Relaxed structures from a DFT study of the ligand transfer F* + B(CH3)3 → CH3* + BF(CH3)2, which hands CH3 to a top Zr atom (originally bonded to 6 F) on β-ZrF4(100)

They can include metastable forms and reference structures, such as a clean host or a free molecule. Learned potentials proposed many of the starting structures, and made any amorphous part.

A slab (BC3F128H9Zr32), relaxed in r2SCAN+rVV10 with the first 54 atoms held:
173
Lattice="12.5928 0 0 3.1541 12.1914 0 0 0 30" pbc="T T F"
F 8.293 0.229 6.013
F 3.203 1.425 6
F 3.574 6.325 6.014
F 11.076 7.521 6
F 10.513 4.226 6.604
F 6.764 6.041 6.618
F 5.794 10.322 6.604
F 14.638 12.137 6.617
F 1.495 4.386 6.896
F 9.369 10.482 6.896
F 5.878 0.895 7.079
F 13.751 6.991 7.079
F 4.005 3.724 7.285
F 11.879 9.819 7.285
Zr 4.113 1.719 7.613
Zr 2.83 5.574 7.57
Zr 11.987 7.815 7.613
Zr 10.704 11.67 7.57
F 10.845 2.102 8.087
F 6.126 8.197 8.088
F 8.74 5.354 8.188
F 4.021 11.45 8.188
F 11.486 5.972 8.32
F 6.767 12.068 8.32
F 4.787 5.819 8.4
F 12.66 11.915 8.4
Zr 11.532 0.152 8.48
Zr 10.416 4.125 8.471
Zr 6.812 6.248 8.48
Zr 5.697 10.221 8.471
F 7.436 0.999 9.049
F 2.662 2.151 9
F 2.717 7.094 9.049
F 10.536 8.247 9.001
F 0.376 1.393 9.327
F 5.309 2.244 9.284
F 8.855 3.015 9.265
F 12.305 3.808 9.312
F 6.688 4.335 9.289
F 8.249 7.488 9.327
F 13.182 8.34 9.285
F 4.135 9.111 9.265
F 7.586 9.904 9.312
F 14.561 10.431 9.289
F 2.225 4.56 9.396
F 10.1 10.656 9.396
F 10.72 0.757 10.428
Zr 7.088 2.545 10.386
Zr 1.327 2.974 10.4
F 10.132 5.055 10.414
F 6.001 6.853 10.428
Zr 2.369 8.641 10.386
Zr 9.201 9.069 10.4
F 5.413 11.15 10.414
F 6.204 0.954 11.438
F 1.831 1.192 11.448
F 14.084 7.049 11.44
F 9.705 7.289 11.447
F 8.639 1.644 11.491
F 3.092 3.34 11.497
F 8.029 4.056 11.459
F 13.39 4.642 11.541
F 3.922 7.742 11.491
F 10.963 9.437 11.5
F 3.31 10.151 11.46
F 8.671 10.741 11.537
F 12.28 2.46 11.566
F 5.624 3.474 11.56
F 7.561 8.557 11.565
F 13.497 9.574 11.555
Zr 9.381 5.392 12.342
Zr 4.662 11.486 12.345
F 12.212 0.097 12.366
Zr 10.607 1.465 12.367
F 10.29 3.488 12.389
F 7.493 6.195 12.364
Zr 5.887 7.561 12.368
F 5.571 9.584 12.391
F 5.089 5.687 12.749
F 12.962 11.783 12.747
F 11.387 5.684 12.772
F 6.668 11.78 12.776
F 2.688 5.176 13.129
F 12.48 7.883 13.148
F 10.561 11.27 13.134
F 4.604 1.788 13.166
Zr 4.3 3.818 13.177
Zr 13.4 5.988 13.157
Zr 12.177 9.913 13.174
Zr 8.683 12.084 13.155
F 6.913 1.269 13.95
F 1.506 0.658 13.965
F 9.303 1.793 13.981
F 13.079 4.045 14.04
F 8.613 4.341 14.018
F 9.382 6.759 13.963
F 2.189 7.355 13.964
F 4.582 7.885 13.984
F 8.366 10.129 14.024
F 3.897 10.43 14.023
F 11.806 1.857 14.085
F 2.661 2.847 14.053
F 6.219 3.66 14.074
F 7.084 7.953 14.084
F 10.553 8.938 14.069
F 14.093 9.746 14.072
F 4.888 0.171 15.098
Zr 0.974 2.31 15.139
Zr 7.818 2.727 15.117
F 4.161 4.624 15.108
F 12.735 6.284 15.093
Zr 8.846 8.408 15.137
Zr 3.1 8.816 15.124
F 12.043 10.731 15.103
F 9.582 3.202 16.114
F 4.862 9.284 16.129
F 0.246 0.666 16.245
F 8.22 0.953 16.2
F 2.62 1.476 16.219
F 6.051 2.198 16.193
F 8.104 6.76 16.232
F 3.502 7.043 16.212
F 10.472 7.573 16.243
F 13.925 8.296 16.201
F 9.744 10.009 16.249
F 1.871 3.898 16.261
F 12.155 3.031 16.48
F 7.356 4.224 16.518
F 7.441 9.133 16.474
F 15.237 10.323 16.512
Zr 4.494 1.116 17.045
Zr 12.361 7.215 17.044
Zr 11.215 11.238 17.034
Zr 3.335 5.135 17.053
F 11.444 5.358 17.129
F 6.72 11.455 17.118
F 5.39 5.71 17.201
F 13.273 11.817 17.171
F 4.11 3.207 17.339
F 11.977 9.308 17.329
F 14.076 6.058 17.431
F 9.368 12.158 17.447
Zr 7.299 5.734 17.907
Zr 15.17 11.825 17.911
Zr 10.705 3.525 17.95
Zr 5.995 9.626 17.954
F 9.214 5.132 18.233
F 4.495 11.228 18.243
F 6.946 7.649 18.442
F 11.645 1.542 18.452
F 9.201 2.537 18.597
F 4.513 8.634 18.636
F 4.262 1.118 18.904
F 3.457 5.209 18.92
F 12.155 7.226 18.906
F 11.376 11.325 18.901
F 11.603 4.045 19.518
F 6.785 4.92 19.516
F 6.923 10.156 19.503
F 14.634 10.949 19.48
H 9.487 1.047 20.573
H 9.261 11.674 20.796
H 6.698 1.145 21.035
H 12.476 9.849 21.175
C 6.762 0.117 21.399
C 9.435 0.547 21.548
B 11.374 11.741 21.531
H 10.759 9.565 21.551
H 10.406 0.095 21.758
C 11.618 10.208 21.751
H 9.263 1.359 22.263
H 6.318 0.11 22.404
H 11.903 10.058 22.802

A slab (BC3F128H9Zr32), relaxed in r2SCAN+rVV10 with the first 54 atoms held:
173
Lattice="12.5928 0 0 3.1541 12.1914 0 0 0 30" pbc="T T F"
F 8.293 0.229 6.013
F 3.203 1.425 6
F 3.574 6.325 6.014
F 11.076 7.521 6
F 10.513 4.226 6.604
F 6.764 6.041 6.618
F 5.794 10.322 6.604
F 14.638 12.137 6.617
F 1.495 4.386 6.896
F 9.369 10.482 6.896
F 5.878 0.895 7.079
F 13.751 6.991 7.079
F 4.005 3.724 7.285
F 11.879 9.819 7.285
Zr 4.113 1.719 7.613
Zr 2.83 5.574 7.57
Zr 11.987 7.815 7.613
Zr 10.704 11.67 7.57
F 10.845 2.102 8.087
F 6.126 8.197 8.088
F 8.74 5.354 8.188
F 4.021 11.45 8.188
F 11.486 5.972 8.32
F 6.767 12.068 8.32
F 4.787 5.819 8.4
F 12.66 11.915 8.4
Zr 11.532 0.152 8.48
Zr 10.416 4.125 8.471
Zr 6.812 6.248 8.48
Zr 5.697 10.221 8.471
F 7.436 0.999 9.049
F 2.662 2.151 9
F 2.717 7.094 9.049
F 10.536 8.247 9.001
F 0.376 1.393 9.327
F 5.309 2.244 9.284
F 8.855 3.015 9.265
F 12.305 3.808 9.312
F 6.688 4.335 9.289
F 8.249 7.488 9.327
F 13.182 8.34 9.285
F 4.135 9.111 9.265
F 7.586 9.904 9.312
F 14.561 10.431 9.289
F 2.225 4.56 9.396
F 10.1 10.656 9.396
F 10.72 0.757 10.428
Zr 7.088 2.545 10.386
Zr 1.327 2.974 10.4
F 10.132 5.055 10.414
F 6.001 6.853 10.428
Zr 2.369 8.641 10.386
Zr 9.201 9.069 10.4
F 5.413 11.15 10.414
F 6.207 0.953 11.437
F 1.831 1.192 11.446
F 14.08 7.05 11.439
F 9.704 7.288 11.448
F 8.64 1.645 11.491
F 3.089 3.34 11.5
F 8.029 4.056 11.46
F 13.39 4.644 11.538
F 3.921 7.741 11.492
F 10.965 9.436 11.498
F 3.31 10.151 11.459
F 8.67 10.739 11.538
F 12.281 2.461 11.564
F 5.623 3.476 11.557
F 7.561 8.556 11.564
F 13.498 9.571 11.558
Zr 9.381 5.391 12.344
Zr 4.662 11.486 12.343
F 12.212 0.098 12.364
Zr 10.607 1.465 12.366
F 10.291 3.488 12.389
F 7.492 6.194 12.365
Zr 5.888 7.561 12.367
F 5.571 9.583 12.39
F 5.088 5.687 12.748
F 12.963 11.783 12.748
F 11.388 5.684 12.774
F 6.668 11.779 12.774
F 2.688 5.175 13.132
F 10.562 11.272 13.128
F 4.604 1.788 13.154
Zr 4.302 3.818 13.177
Zr 13.402 5.989 13.155
F 12.48 7.884 13.161
Zr 12.176 9.914 13.176
Zr 8.682 12.084 13.154
F 1.508 0.663 13.961
F 6.909 1.265 13.954
F 9.301 1.791 13.983
F 13.083 4.036 14.027
F 8.614 4.336 14.019
F 9.381 6.755 13.965
F 2.195 7.361 13.954
F 4.586 7.885 13.985
F 8.364 10.139 14.034
F 3.897 10.432 14.022
F 11.803 1.857 14.081
F 2.673 2.845 14.065
F 6.217 3.655 14.072
F 7.088 7.955 14.083
F 10.54 8.94 14.053
F 14.094 9.752 14.075
F 4.87 0.184 15.094
Zr 0.972 2.312 15.134
Zr 7.817 2.723 15.119
F 4.164 4.633 15.109
F 12.756 6.272 15.096
Zr 8.85 8.407 15.136
Zr 3.1 8.817 15.122
F 12.036 10.721 15.105
F 9.573 3.193 16.125
F 4.868 9.289 16.121
F 0.233 0.661 16.227
F 8.216 0.948 16.204
F 2.602 1.478 16.234
F 6.053 2.199 16.197
F 8.115 6.764 16.241
F 3.501 7.046 16.212
F 10.489 7.572 16.225
F 13.925 8.293 16.194
F 1.865 3.909 16.255
F 9.75 9.997 16.257
F 12.153 3.033 16.469
F 7.353 4.236 16.503
F 7.44 9.135 16.475
F 15.239 10.313 16.523
Zr 4.489 1.117 17.039
Zr 3.333 5.135 17.05
Zr 12.365 7.213 17.047
Zr 11.216 11.234 17.049
F 11.445 5.357 17.116
F 6.705 11.457 17.112
F 5.383 5.711 17.213
F 13.273 11.819 17.168
F 4.106 3.203 17.325
F 11.987 9.306 17.338
F 14.08 6.065 17.449
F 9.358 12.151 17.434
Zr 10.711 3.529 17.949
Zr 7.299 5.73 17.908
Zr 5.996 9.628 17.946
Zr 15.173 11.833 17.904
F 9.219 5.134 18.228
F 4.49 11.227 18.257
F 11.671 1.554 18.442
F 6.927 7.641 18.439
F 9.23 2.53 18.625
F 4.494 8.646 18.615
F 4.27 1.115 18.901
F 3.448 5.172 18.921
F 12.122 7.214 18.905
F 11.357 11.314 18.915
F 11.62 4.055 19.509
F 6.802 4.843 19.483
F 6.949 10.148 19.484
F 14.589 11.019 19.488
H 14.67 8.514 20.047
H 4.927 6.488 20.562
H 2.272 6.863 20.67
C 2.416 7.918 20.902
C 5.038 7.276 21.31
H 6.048 7.691 21.271
B 3.884 8.339 21.262
H 5.1 10.221 21.281
H 3.361 10.519 21.552
H 14.32 8.2 21.706
C 4.179 9.816 21.711
H 4.954 6.76 22.278
H 4.375 9.79 22.792

A slab (BC3F128H9Zr32), relaxed in r2SCAN+rVV10 with the first 54 atoms held:
173
Lattice="12.5928 0 0 3.1541 12.1914 0 0 0 30" pbc="T T F"
F 8.293 0.229 6.013
F 3.203 1.425 6
F 3.574 6.325 6.014
F 11.076 7.521 6
F 10.513 4.226 6.604
F 6.764 6.041 6.618
F 5.794 10.322 6.604
F 14.638 12.137 6.617
F 1.495 4.386 6.896
F 9.369 10.482 6.896
F 5.878 0.895 7.079
F 13.751 6.991 7.079
F 4.005 3.724 7.285
F 11.879 9.819 7.285
Zr 4.113 1.719 7.613
Zr 2.83 5.574 7.57
Zr 11.987 7.815 7.613
Zr 10.704 11.67 7.57
F 10.845 2.102 8.087
F 6.126 8.197 8.088
F 8.74 5.354 8.188
F 4.021 11.45 8.188
F 11.486 5.972 8.32
F 6.767 12.068 8.32
F 4.787 5.819 8.4
F 12.66 11.915 8.4
Zr 11.532 0.152 8.48
Zr 10.416 4.125 8.471
Zr 6.812 6.248 8.48
Zr 5.697 10.221 8.471
F 7.436 0.999 9.049
F 2.662 2.151 9
F 2.717 7.094 9.049
F 10.536 8.247 9.001
F 0.376 1.393 9.327
F 5.309 2.244 9.284
F 8.855 3.015 9.265
F 12.305 3.808 9.312
F 6.688 4.335 9.289
F 8.249 7.488 9.327
F 13.182 8.34 9.285
F 4.135 9.111 9.265
F 7.586 9.904 9.312
F 14.561 10.431 9.289
F 2.225 4.56 9.396
F 10.1 10.656 9.396
F 10.72 0.757 10.428
Zr 7.088 2.545 10.386
Zr 1.327 2.974 10.4
F 10.132 5.055 10.414
F 6.001 6.853 10.428
Zr 2.369 8.641 10.386
Zr 9.201 9.069 10.4
F 5.413 11.15 10.414
F 6.209 0.952 11.437
F 1.831 1.192 11.446
F 14.079 7.051 11.439
F 9.704 7.288 11.449
F 8.64 1.645 11.492
F 3.088 3.34 11.503
F 8.029 4.056 11.46
F 13.39 4.646 11.536
F 3.921 7.74 11.492
F 10.966 9.436 11.495
F 3.31 10.151 11.46
F 8.671 10.738 11.539
F 12.281 2.461 11.564
F 5.624 3.477 11.557
F 7.561 8.556 11.565
F 13.498 9.571 11.558
Zr 9.381 5.39 12.344
Zr 4.662 11.486 12.343
F 12.212 0.098 12.363
Zr 10.607 1.465 12.367
F 10.291 3.488 12.39
F 7.492 6.193 12.366
Zr 5.888 7.561 12.367
F 5.57 9.583 12.39
F 5.089 5.687 12.747
F 11.388 5.685 12.776
F 6.668 11.779 12.771
F 12.964 11.783 12.75
F 4.605 1.788 13.148
F 2.688 5.173 13.132
F 10.562 11.273 13.127
Zr 4.303 3.819 13.178
Zr 13.403 5.988 13.155
F 12.48 7.884 13.165
Zr 12.175 9.913 13.175
Zr 8.681 12.085 13.153
F 1.51 0.664 13.96
F 6.908 1.262 13.959
F 9.301 1.792 13.984
F 13.086 4.032 14.022
F 8.614 4.334 14.021
F 9.379 6.753 13.966
F 2.196 7.361 13.953
F 4.586 7.885 13.985
F 10.533 8.941 14.045
F 8.361 10.143 14.038
F 3.896 10.434 14.022
F 11.803 1.856 14.081
F 2.682 2.844 14.076
F 6.216 3.652 14.075
F 7.088 7.956 14.084
F 14.095 9.753 14.073
F 4.86 0.189 15.09
Zr 0.972 2.31 15.135
Zr 7.818 2.722 15.123
F 4.168 4.643 15.107
F 12.762 6.267 15.096
Zr 8.849 8.408 15.135
Zr 3.099 8.818 15.121
F 12.034 10.714 15.105
F 9.573 3.192 16.134
F 4.867 9.294 16.118
F 0.225 0.659 16.224
F 8.221 0.946 16.205
F 2.591 1.473 16.244
F 6.059 2.194 16.202
F 8.117 6.766 16.244
F 3.502 7.049 16.215
F 10.494 7.574 16.216
F 13.921 8.294 16.191
F 1.864 3.914 16.251
F 9.75 9.993 16.257
F 12.154 3.033 16.467
F 7.351 4.238 16.505
F 7.439 9.134 16.477
F 15.237 10.31 16.527
Zr 4.487 1.117 17.037
Zr 3.332 5.135 17.047
Zr 12.365 7.213 17.046
Zr 11.214 11.232 17.05
F 11.446 5.356 17.106
F 6.708 11.455 17.121
F 5.381 5.711 17.228
F 13.27 11.814 17.172
F 4.107 3.2 17.306
F 11.987 9.306 17.345
F 9.354 12.147 17.427
F 14.082 6.07 17.452
Zr 7.303 5.731 17.911
Zr 5.991 9.623 17.946
Zr 15.171 11.834 17.904
Zr 10.718 3.534 17.953
F 9.224 5.139 18.227
F 4.486 11.222 18.254
F 11.671 1.558 18.439
F 6.93 7.643 18.443
F 9.237 2.545 18.641
F 4.488 8.633 18.605
F 4.28 1.123 18.9
F 3.437 5.133 18.918
F 12.103 7.208 18.902
F 11.345 11.322 18.916
F 11.647 4.072 19.499
F 6.816 4.856 19.495
F 6.917 10.144 19.501
F 14.587 11.037 19.497
H 14.551 8.498 20.042
H 2.252 6.788 20.446
H 4.906 6.431 20.53
C 2.351 7.814 20.802
B 3.798 8.245 21.228
H 4.93 10.162 21.211
C 4.959 7.192 21.311
H 5.966 7.616 21.351
H 3.218 10.394 21.637
H 14.261 7.941 21.652
C 4.067 9.715 21.716
H 4.819 6.639 22.25
H 4.368 9.676 22.772

A slab (CF127H3Zr32), relaxed in r2SCAN+rVV10 with the first 54 atoms held:
163
Lattice="12.5928 0 0 3.1541 12.1914 0 0 0 30" pbc="T T F"
F 8.293 0.229 6.014
F 3.203 1.425 6
F 3.574 6.325 6.014
F 11.076 7.521 6
F 10.513 4.226 6.604
F 6.764 6.041 6.618
F 5.794 10.322 6.604
F 14.638 12.137 6.618
F 1.495 4.386 6.896
F 9.369 10.482 6.896
F 5.878 0.895 7.079
F 13.751 6.991 7.079
F 4.005 3.724 7.285
F 11.879 9.819 7.285
Zr 4.113 1.719 7.613
Zr 2.83 5.574 7.57
Zr 11.987 7.815 7.613
Zr 10.704 11.67 7.57
F 10.845 2.102 8.087
F 6.126 8.197 8.088
F 8.74 5.354 8.188
F 4.021 11.45 8.188
F 11.486 5.972 8.32
F 6.767 12.068 8.32
F 4.787 5.819 8.4
F 12.66 11.915 8.4
Zr 11.532 0.152 8.48
Zr 10.416 4.125 8.471
Zr 6.812 6.248 8.48
Zr 5.697 10.221 8.471
F 7.436 0.999 9.049
F 2.662 2.151 9
F 2.717 7.094 9.049
F 10.536 8.247 9.001
F 0.376 1.393 9.327
F 5.309 2.244 9.284
F 8.855 3.015 9.265
F 12.305 3.808 9.312
F 6.688 4.335 9.289
F 8.249 7.488 9.327
F 13.182 8.34 9.285
F 4.135 9.111 9.265
F 7.586 9.904 9.312
F 14.561 10.431 9.289
F 2.225 4.56 9.396
F 10.1 10.656 9.396
F 10.72 0.757 10.428
Zr 7.088 2.545 10.386
Zr 1.327 2.974 10.4
F 10.132 5.055 10.414
F 6.001 6.853 10.428
Zr 2.369 8.641 10.386
Zr 9.201 9.069 10.4
F 5.413 11.15 10.414
F 6.185 0.963 11.444
F 14.085 7.044 11.428
F 9.705 7.29 11.444
F 1.836 1.195 11.454
F 8.637 1.639 11.493
F 3.116 3.348 11.461
F 8.03 4.052 11.459
F 13.395 4.632 11.549
F 3.922 7.739 11.489
F 10.955 9.442 11.51
F 3.315 10.148 11.459
F 8.67 10.747 11.531
F 12.283 2.457 11.571
F 5.628 3.466 11.567
F 7.56 8.558 11.562
F 13.501 9.579 11.559
Zr 9.381 5.391 12.34
Zr 4.663 11.485 12.346
F 12.209 0.091 12.355
Zr 10.608 1.462 12.368
F 10.292 3.484 12.388
F 7.497 6.195 12.355
Zr 5.887 7.56 12.366
F 5.575 9.586 12.395
F 5.099 5.685 12.757
F 11.385 5.686 12.755
F 6.67 11.784 12.794
F 12.961 11.783 12.753
F 2.697 5.206 13.108
Zr 13.396 5.996 13.149
F 12.47 7.886 13.109
F 10.56 11.265 13.146
F 4.596 1.79 13.233
Zr 4.292 3.819 13.164
Zr 12.175 9.914 13.184
Zr 8.687 12.081 13.158
F 6.931 1.285 13.919
F 2.572 2.879 13.917
F 1.486 0.635 13.973
F 9.318 1.79 13.991
F 8.618 4.34 14.018
F 9.387 6.763 13.958
F 2.171 7.366 13.964
F 4.572 7.884 13.976
F 8.371 10.095 13.993
F 3.885 10.417 14.015
F 11.821 1.836 14.095
F 6.219 3.673 14.075
F 13.051 4.098 14.071
F 7.074 7.94 14.081
F 10.577 8.931 14.108
F 14.075 9.739 14.086
F 4.992 0.109 15.121
Zr 0.991 2.327 15.122
Zr 7.812 2.724 15.11
F 4.127 4.561 15.109
F 12.706 6.344 15.079
Zr 8.84 8.401 15.134
Zr 3.097 8.811 15.125
F 12.04 10.744 15.12
F 2.798 1.53 16.016
F 9.567 3.189 16.118
F 4.844 9.261 16.136
F 8.217 0.939 16.212
F 6.053 2.197 16.183
F 8.075 6.753 16.208
F 3.501 7.012 16.185
F 13.953 8.303 16.247
F 1.883 3.852 16.288
F 10.441 7.57 16.276
F 9.719 10.017 16.255
F 0.487 0.769 16.396
F 12.124 3.054 16.423
F 7.357 4.217 16.52
F 7.423 9.137 16.458
F 15.228 10.37 16.464
Zr 4.507 1.112 17.045
Zr 12.358 7.218 17.036
Zr 3.341 5.122 17.064
F 11.441 5.369 17.11
Zr 11.185 11.225 17.054
F 6.701 11.468 17.096
F 5.389 5.707 17.191
F 11.962 9.293 17.316
F 13.236 11.746 17.286
F 4.133 3.215 17.393
F 14.067 6.031 17.395
F 9.363 12.17 17.493
Zr 10.701 3.541 17.929
Zr 7.302 5.736 17.901
Zr 5.99 9.624 17.947
Zr 15.166 11.843 17.894
F 9.225 5.175 18.218
F 4.488 11.154 18.211
F 11.562 1.568 18.378
F 6.97 7.65 18.437
F 9.184 2.61 18.635
F 4.54 8.587 18.648
F 4.193 1.109 18.897
F 3.449 5.255 18.93
F 12.202 7.222 18.908
F 11.293 11.236 18.932
F 11.645 4.06 19.476
F 6.789 4.924 19.514
F 6.928 10.161 19.49
H 14.919 10.004 19.866
C 14.82 11.099 19.906
H 13.797 11.345 20.213
H 15.518 11.461 20.665

A slab (BC3F128H9Zr32), relaxed in r2SCAN+rVV10 with the first 54 atoms held:
173
Lattice="12.5928 0 0 3.1541 12.1914 0 0 0 30" pbc="T T F"
F 8.293 0.229 6.013
F 3.203 1.425 6
F 3.574 6.325 6.014
F 11.076 7.521 6
F 10.513 4.226 6.604
F 6.764 6.041 6.618
F 5.794 10.322 6.604
F 14.638 12.137 6.617
F 1.495 4.386 6.896
F 9.369 10.482 6.896
F 5.878 0.895 7.079
F 13.751 6.991 7.079
F 4.005 3.724 7.285
F 11.879 9.819 7.285
Zr 4.113 1.719 7.613
Zr 2.83 5.574 7.57
Zr 11.987 7.815 7.613
Zr 10.704 11.67 7.57
F 10.845 2.102 8.087
F 6.126 8.197 8.088
F 8.74 5.354 8.188
F 4.021 11.45 8.188
F 11.486 5.972 8.32
F 6.767 12.068 8.32
F 4.787 5.819 8.4
F 12.66 11.915 8.4
Zr 11.532 0.152 8.48
Zr 10.416 4.125 8.471
Zr 6.812 6.248 8.48
Zr 5.697 10.221 8.471
F 7.436 0.999 9.049
F 2.662 2.151 9
F 2.717 7.094 9.049
F 10.536 8.247 9.001
F 0.376 1.393 9.327
F 5.309 2.244 9.284
F 8.855 3.015 9.265
F 12.305 3.808 9.312
F 6.688 4.335 9.289
F 8.249 7.488 9.327
F 13.182 8.34 9.285
F 4.135 9.111 9.265
F 7.586 9.904 9.312
F 14.561 10.431 9.289
F 2.225 4.56 9.396
F 10.1 10.656 9.396
F 10.72 0.757 10.428
Zr 7.088 2.545 10.386
Zr 1.327 2.974 10.4
F 10.132 5.055 10.414
F 6.001 6.853 10.428
Zr 2.369 8.641 10.386
Zr 9.201 9.069 10.4
F 5.413 11.15 10.414
F 6.205 0.953 11.437
F 1.832 1.192 11.447
F 14.082 7.049 11.439
F 9.705 7.288 11.447
F 8.639 1.643 11.49
F 3.091 3.341 11.498
F 8.029 4.055 11.461
F 13.39 4.643 11.539
F 3.921 7.741 11.492
F 10.963 9.436 11.499
F 3.31 10.151 11.461
F 8.67 10.739 11.537
F 12.281 2.46 11.565
F 5.623 3.475 11.557
F 7.563 8.555 11.565
F 13.496 9.572 11.555
Zr 9.381 5.391 12.344
Zr 4.662 11.486 12.344
F 12.212 0.097 12.365
Zr 10.607 1.465 12.367
F 10.29 3.488 12.387
F 7.492 6.192 12.365
Zr 5.888 7.56 12.367
F 5.572 9.582 12.386
F 5.087 5.687 12.748
F 12.963 11.782 12.747
F 11.387 5.683 12.774
F 6.669 11.78 12.774
F 2.688 5.175 13.133
F 10.561 11.271 13.13
F 4.604 1.788 13.16
Zr 4.301 3.818 13.177
Zr 13.401 5.988 13.155
F 12.479 7.884 13.154
Zr 12.176 9.913 13.176
Zr 8.683 12.083 13.154
F 1.507 0.66 13.962
F 6.911 1.267 13.952
F 9.302 1.792 13.982
F 13.08 4.042 14.033
F 8.619 4.338 14.024
F 9.38 6.758 13.964
F 2.191 7.357 13.959
F 4.585 7.885 13.984
F 8.364 10.134 14.029
F 3.903 10.429 14.022
F 11.804 1.859 14.081
F 2.666 2.845 14.056
F 6.223 3.659 14.069
F 7.086 7.953 14.083
F 10.544 8.939 14.06
F 14.095 9.747 14.068
F 4.876 0.176 15.094
Zr 0.972 2.311 15.135
Zr 7.817 2.724 15.119
F 4.166 4.622 15.11
F 12.745 6.281 15.095
Zr 8.847 8.409 15.136
Zr 3.101 8.815 15.12
F 12.038 10.724 15.103
F 9.577 3.188 16.131
F 4.854 9.275 16.142
F 0.236 0.663 16.23
F 8.212 0.953 16.204
F 2.609 1.478 16.228
F 6.043 2.202 16.188
F 8.11 6.761 16.237
F 3.501 7.038 16.207
F 10.482 7.573 16.233
F 13.929 8.298 16.202
F 1.87 3.904 16.255
F 9.746 10.001 16.256
F 12.157 3.036 16.473
F 7.357 4.222 16.518
F 7.435 9.135 16.471
F 15.233 10.336 16.488
Zr 4.49 1.117 17.041
Zr 12.364 7.216 17.044
Zr 11.215 11.236 17.046
Zr 3.335 5.134 17.052
F 11.443 5.361 17.125
F 6.712 11.458 17.115
F 5.392 5.707 17.202
F 13.268 11.824 17.164
F 4.104 3.205 17.342
F 11.981 9.307 17.335
F 14.077 6.06 17.436
F 9.361 12.156 17.435
Zr 7.302 5.734 17.907
Zr 15.17 11.822 17.898
Zr 10.712 3.528 17.954
Zr 6 9.629 17.958
F 9.219 5.132 18.234
F 4.491 11.229 18.231
F 11.641 1.538 18.423
F 6.943 7.647 18.439
F 9.226 2.546 18.646
F 4.523 8.644 18.665
F 4.276 1.114 18.904
F 3.459 5.211 18.92
F 12.146 7.22 18.906
F 11.356 11.326 18.912
F 14.589 10.862 19.409
F 11.651 4.041 19.502
F 6.794 4.928 19.523
F 6.968 10.151 19.484
H 12.618 1.462 20.941
H 4.997 11.73 20.953
H 4.343 10.074 21.051
H 10.915 0.998 21.203
C 4.356 11.058 21.528
C 11.939 0.882 21.57
B 15.496 11.576 21.827
H 13.433 10.839 22.3
H 14.668 9.562 22.377
H 11.941 1.382 22.549
C 14.476 10.624 22.542
H 4.86 10.891 22.489
H 14.574 10.789 23.624
